We ran PBEsol on HSE06 geometries on a nitrogen dopant on an oxygen site neighboring a sodium dopant on a magnesium site in MgO in Fm-3m (charge +3, spin 1/2, about C1 symmetry, nucleus: O with 6 Mg at 1.89 to 2.22 Å, 2.98 Å from the atom with the most spin) and found that its a_iso(¹⁷O) is -0.75 MHz, its anisotropic part b of the ¹⁷O hyperfine interaction (A∥ = a_iso + 2b) is -1.62 MHz, its e²qQ/h for ¹⁷O is 0.40 MHz and its ∫(ρ↑ − ρ↓) dV over the atom's Voronoi cell is 0.009 electrons.
We ran DD-PBE0 on HSE06 geometries on a scandium dopant on a zirconium site in m-ZrO2 (charge +1, spin 1, about C1 symmetry, nucleus: O with 3 Zr at 2.05 to 2.22 Å, 4.08 Å from the atom with the most spin) (remark: a lower, rearranged state exists) and found that its a_iso(¹⁷O) is -8.76 MHz, its anisotropic part b of the ¹⁷O hyperfine interaction (A∥ = a_iso + 2b) is -8.73 MHz, its e²qQ/h for ¹⁷O is -2.10 MHz and its ∫(ρ↑ − ρ↓) dV over the atom's Voronoi cell is 0.103 electrons.
When a tin dopant on a hafnium site neighboring interstitial lithium in monoclinic HfO2 (charge 0, spin 1/2, about C1 symmetry, nucleus: O with 2 Hf at 2.03 to 2.13 Å, 1 Sn at 2.14 Å and 1 Li at 2.22 Å, 2.14 Å from the atom with the most spin) is calculated with r²SCAN on HSE06 geometries (remark: this charge is never the stable one; in a test radical the isotropic part was over 25% off the all-electron value), the a_iso(¹⁷O) is -68.9 MHz and the anisotropic part b of the ¹⁷O hyperfine interaction (A∥ = a_iso + 2b) is -10.2 MHz.
We ran r²SCAN on HSE06 geometries on a vacancy of O next to interstitial H in ZrSiO4 in I41/amd (charge 0, spin 1/2, about Cs symmetry, nucleus: O with 1 Si at 1.62 Å and 2 Zr at 2.12 to 2.25 Å, 4.42 Å from the atom with the most spin, mean of 2 alike) (remark: this charge is never the stable one; in a test radical the isotropic part was over 25% off the all-electron value) and found that its a_iso(¹⁷O) is -17.5 MHz and its anisotropic part b of the ¹⁷O hyperfine interaction (A∥ = a_iso + 2b) is -1.79 MHz.